We ran r2SCAN meta-GGA on AgAl₂AsO₆ [No. 15] and found that its electron DOS mass mde is 0.44 m₀, its effective DOS Nc (T = 300 K) is 7.3e+18 per cm³, its spacing of the two lowest CBs is 2.27 eV, its effective hole mass is 15 m₀, its hole DOS effective mass is 18 m₀ and its valence-band effective DOS at 300 K is 2e+21 per cm³.

When Rb2CrCl5 [P4/mmm] is calculated with r2SCAN+U+rVV10, the electron DOS mass mde is 4.6 m₀, the effective DOS Nc (T = 300 K) is 2.4e+20 per cm³, the energy difference from the first conduction band to the next with the same spin is 1.00 eV, the effective hole mass is 1.7 m₀, the hole DOS effective mass is 3.2 m₀ and the valence-band effective DOS at 300 K is 1.4e+20 per cm³.

We ran r2SCAN+rVV10 on C₁₃H₁₃NO₃S [No. 2] and found that its electron DOS mass mde is 6.1 m₀, its effective DOS Nc (T = 300 K) is 3.7e+20 per cm³, its spacing of the two lowest CBs is 0.03 eV, its effective hole mass is 11 m₀, its hole DOS effective mass is 10 m₀ and its valence-band effective DOS at 300 K is 8.1e+20 per cm³.

When Cs3Ho3PuS8 [R-3m] is calculated with r2SCAN+rVV10, the electron DOS mass mde is 6.1 m₀, the effective DOS Nc (T = 300 K) is 3.8e+20 per cm³, the energy difference from the first conduction band to the next with the same spin is 0.09 eV, the ΔE from CBM to opposite-spin CBM is 1.14 eV, the effective hole mass is 1.9 m₀ and the hole DOS effective mass is 2.0 m₀.

When F₆RbTlZn [No. 149] is calculated with r2SCAN meta-GGA, the electron DOS mass mde is 0.89 m₀, the effective DOS Nc (T = 300 K) is 2.1e+19 per cm³, the spacing of the two lowest CBs is 4.48 eV, the effective hole mass is 20 m₀, the hole DOS effective mass is 18 m₀ and the valence-band effective DOS at 300 K is 2e+21 per cm³.

We ran r2SCAN+U+rVV10 on Cl₉K₃Mn₂Sn [No. 164] and found that its electron DOS mass mde is 3.7 m₀, its effective DOS Nc (T = 300 K) is 1.8e+20 per cm³, its energy difference from the first conduction band to the next with the same spin is 0.33 eV, its effective hole mass is 1.6 m₀, its hole DOS effective mass is 2.5 m₀ and its valence-band effective DOS at 300 K is 9.6e+19 per cm³.

When BaMnS3 [Pnma] is calculated with r2SCAN meta-GGA, the electron DOS mass mde is 2.9 m₀, the effective DOS Nc (T = 300 K) is 1.2e+20 per cm³, the energy difference from the first conduction band to the next with the same spin is 0.00 eV, the effective hole mass is 1.1 m₀, the hole DOS effective mass is 1.2 m₀ and the valence-band effective DOS at 300 K is 3.3e+19 per cm³.

When MoSeTe₃W [No. 187] is calculated with r2SCAN+rVV10, the electron DOS mass mde is 0.94 m₀, the effective DOS Nc (T = 300 K) is 2.3e+19 per cm³, the spacing of the two lowest CBs is 0.71 eV, the effective hole mass is 0.85 m₀, the hole DOS effective mass is 1.3 m₀ and the valence-band effective DOS at 300 K is 3.8e+19 per cm³.

When AgCl₃CsNa [No. 11] is calculated with r2SCAN+rVV10, the electron DOS mass mde is 0.59 m₀, the effective DOS Nc (T = 300 K) is 1.1e+19 per cm³, the spacing of the two lowest CBs is 1.95 eV, the effective hole mass is 4.0 m₀, the hole DOS effective mass is 6.3 m₀ and the valence-band effective DOS at 300 K is 4e+20 per cm³.

When BaNiO₈Ru₂ [No. 12] is calculated with r2SCAN+U, the electron DOS mass mde is 3.7 m₀, the effective DOS Nc (T = 300 K) is 1.8e+20 per cm³, the energy difference from the first conduction band to the next with the same spin is 0.06 eV, the effective hole mass is 6.8 m₀, the hole DOS effective mass is 6.1 m₀ and the valence-band effective DOS at 300 K is 3.8e+20 per cm³.

When BiCeNSe₂ [No. 129] is calculated with r2SCAN+rVV10, the electron DOS mass mde is 0.79 m₀, the effective DOS Nc (T = 300 K) is 1.7e+19 per cm³, the spacing of the two lowest CBs is 0.05 eV, the effective hole mass is 1.3 m₀, the hole DOS effective mass is 2.7 m₀ and the valence-band effective DOS at 300 K is 1.1e+20 per cm³.

When LiNPPa [No. 129] is calculated with r2SCAN meta-GGA, the electron DOS mass mde is 1.2 m₀, the effective DOS Nc (T = 300 K) is 3.4e+19 per cm³, the spacing of the two lowest CBs is 0.21 eV, the effective hole mass is 0.33 m₀, the hole DOS effective mass is 0.62 m₀ and the valence-band effective DOS at 300 K is 1.2e+19 per cm³.

We ran r2SCAN+rVV10 on Cl₆F₂Pb [No. 2] and found that its electron DOS mass mde is 2.1 m₀, its effective DOS Nc (T = 300 K) is 7.8e+19 per cm³, its spacing of the two lowest CBs is 2.18 eV, its effective hole mass is 1.6 m₀, its hole DOS effective mass is 5.5 m₀ and its valence-band effective DOS at 300 K is 3.2e+20 per cm³.

We ran r2SCAN meta-GGA on ErS₂ [No. 14] and found that its electron DOS mass mde is 0.39 m₀, its effective DOS Nc (T = 300 K) is 6e+18 per cm³, its spacing of the two lowest CBs is 1.17 eV, its effective hole mass is 0.31 m₀, its hole DOS effective mass is 2.1 m₀ and its valence-band effective DOS at 300 K is 7.8e+19 per cm³.

We ran r2SCAN+rVV10 on K₂S₅ [No. 19] and found that its electron DOS mass mde is 2.2 m₀, its effective DOS Nc (T = 300 K) is 8.4e+19 per cm³, its spacing of the two lowest CBs is 0.02 eV, its effective hole mass is 4.1 m₀, its hole DOS effective mass is 5.3 m₀ and its valence-band effective DOS at 300 K is 3.1e+20 per cm³.

When N₄PaSr₂Y [No. 10] is calculated with r2SCAN meta-GGA, the electron DOS mass mde is 0.58 m₀, the effective DOS Nc (T = 300 K) is 1.1e+19 per cm³, the spacing of the two lowest CBs is 0.16 eV, the effective hole mass is 0.90 m₀, the hole DOS effective mass is 0.99 m₀ and the valence-band effective DOS at 300 K is 2.5e+19 per cm³.

We ran r2SCAN+rVV10 on Cs2NaAlBi2 [Ibam] and found that its electron DOS mass mde is 0.13 m₀, its effective DOS Nc (T = 300 K) is 1.1e+18 per cm³, its spacing of the two lowest CBs is 0.23 eV, its effective hole mass is 1.3 m₀, its hole DOS effective mass is 3.7 m₀ and its valence-band effective DOS at 300 K is 1.8e+20 per cm³.

We ran r2SCAN meta-GGA on PdSi64 [P-43m] and found that its electron DOS mass mde is 0.82 m₀, its effective DOS Nc (T = 300 K) is 1.9e+19 per cm³, its spacing of the two lowest CBs is 0.12 eV, its effective hole mass is 0.35 m₀, its hole DOS effective mass is 1.9 m₀ and its valence-band effective DOS at 300 K is 6.8e+19 per cm³.

We ran r2SCAN+rVV10 on AgAuCs₄Sb₂ [No. 12] and found that its electron DOS mass mde is 0.74 m₀, its effective DOS Nc (T = 300 K) is 1.6e+19 per cm³, its spacing of the two lowest CBs is 0.79 eV, its effective hole mass is 2.1 m₀, its hole DOS effective mass is 2.2 m₀ and its valence-band effective DOS at 300 K is 8.5e+19 per cm³.

When CeCs₃F₇ [No. 8] is calculated with r2SCAN meta-GGA, the electron DOS mass mde is 43 m₀, the effective DOS Nc (T = 300 K) is 7e+21 per cm³, the spacing of the two lowest CBs is 0.11 eV, the effective hole mass is 45 m₀, the hole DOS effective mass is 28 m₀ and the valence-band effective DOS at 300 K is 3.8e+21 per cm³.

When BeK₂Se₂ [No. 72] is calculated with r2SCAN+rVV10, the electron DOS mass mde is 0.29 m₀, the effective DOS Nc (T = 300 K) is 3.8e+18 per cm³, the spacing of the two lowest CBs is 0.85 eV, the effective hole mass is 1.9 m₀, the hole DOS effective mass is 2.7 m₀ and the valence-band effective DOS at 300 K is 1.1e+20 per cm³.

When EuAg2SiSe4 [I222] is calculated with r2SCAN+rVV10, the electron DOS mass mde is 0.24 m₀, the effective DOS Nc (T = 300 K) is 3e+18 per cm³, the energy difference from the first conduction band to the next with the same spin is 0.26 eV, the effective hole mass is 46 m₀, the hole DOS effective mass is 8.2 m₀ and the valence-band effective DOS at 300 K is 5.8e+20 per cm³.

We ran r2SCAN+rVV10 on RbKSe2 [P-62m] and found that its electron DOS mass mde is 0.93 m₀, its effective DOS Nc (T = 300 K) is 2.3e+19 per cm³, its spacing of the two lowest CBs is 0.15 eV, its effective hole mass is 2.0 m₀, its hole DOS effective mass is 3.9 m₀ and its valence-band effective DOS at 300 K is 1.9e+20 per cm³.

When C₂₂H₂₅NO₅S [No. 1] is calculated with r2SCAN+rVV10, the electron DOS mass mde is 12 m₀, the effective DOS Nc (T = 300 K) is 1e+21 per cm³, the spacing of the two lowest CBs is 0.43 eV, the effective hole mass is 14 m₀, the hole DOS effective mass is 9.2 m₀ and the valence-band effective DOS at 300 K is 7e+20 per cm³.